Simulation summary

## FeNbO4 (C2/m), N substituting for O (site 2 of 4), 1 in 24
PBEsol results
remark: not the ground state
substitutional energy: 3.71 eV

## LaCuZnGa2 (I-4m2), Li_Cu, site fraction 1/5
optB88-vdW results
remark: doubtful: it includes the strain energy of another functional's geometry
substitutional energy: -0.15 eV

## HfCoAl2, (001) film, about 13 Å thick (on the ordered crystal's own axes), with Ga for the outermost Al
r2SCAN results
N(E) within ~0.2 eV of E_F: 0.398 states/eV per atom

## NiAu2Zn2 (C2/m)
PBEsol+DMFT results
largest lasting magnetic moment of any d shell in the paramagnetic regime: 0.116 μB
largest instantaneous d-shell magnetic moment: 0.933 μB
quasiparticle mass renormalization: 1.313